[PBEsol] ordered Mg₀.₅Zn₀.₅O (R3̄m), Al_Zn, 1/8 substitution: substitution energy = -1.60 eV
[PET-OMat-S (machine-learned potential)] CoNiSi₄ (R3̄m), Mn_Co, 1/4 substitution: substitution energy = 1.10 eV
[r2SCAN+SOC] ordered Zr₀.₇₅Ti₀.₂₅N (P4/mmm), Pb_Zr (site 1 of 2), doped at 1 in 12, biaxially strained by +0.75% in the (001) plane (remark: doubtful: it includes the strain energy of another functional's geometry): substitution energy = 7.41 eV
[MACE-MPA-0 (machine-learned potential)] palladium(II) selenide (PdSe) (P4₂/m), Sb_Pd (site 3 of 3), 1/16 substitution: substitution energy = 0.33 eV